First-principles data

Compound	Space group	Case	Theory	Remark	Result
ZrV5CN5	P3m1, no. 156	fixed ZrNb5CN5 cell	DFT-PBEsol	-	density of states within about 0.4 eV of the Fermi level 0.589 states/eV per atom
Na2W3O9	P-3m1, no. 164	-	DFT-PBEsol	-	density of states within about 0.4 eV of the Fermi level 0.163 states/eV per atom
Nb2S2TeSe	R3m, no. 160	+0.75% (0001) biaxial strain	DFT (LDA)	-	density of states within about 0.4 eV of the Fermi level 0.743 states/eV per atom
Zr10AlGaSn6	P-31m	-	DFT-r2SCAN	-	density of states within about 0.4 eV of the Fermi level 0.571 states/eV per atom
MgAuP	Pnma, no. 62	-	revPBE	-	density of states within about 0.4 eV of the Fermi level 0.148 states/eV per atom
W3N8	Cmmm, no. 65	+0.5% (100) biaxial strain	DFT-PBE	-	density of states within about 0.4 eV of the Fermi level 0.789 states/eV per atom; energy relative to the unstrained cell 0.860 meV/atom; mean in-plane stress, positive in tension 2.337 GPa
Zr4GeBi7	Pm, no. 6	-	DFT (LDA)	-	density of states within about 0.4 eV of the Fermi level 0.394 states/eV per atom
Sr3Ru2S7	C2/m, no. 12	P = 1 GPa	rev-vdW-DF2	doubtful	density of states within about 0.4 eV of the Fermi level 0.502 states/eV per atom
Te2MoO9	P4/mmm, no. 123	P = 2.5 GPa	DFT-PBE	-	density of states within about 0.4 eV of the Fermi level 0.178 states/eV per atom
HfVN2	P4/mmm, no. 123	spin-unpolarized	DFT-PBE	-	density of states within about 0.4 eV of the Fermi level 0.727 states/eV per atom
TiVGa5	Pmc2_1, no. 26	-	DFT-r2SCAN	-	density of states within about 0.4 eV of the Fermi level 0.436 states/eV per atom
TaWTi2N4	P3m1, no. 156	-	DFT-PBEsol	-	density of states within about 0.4 eV of the Fermi level 0.401 states/eV per atom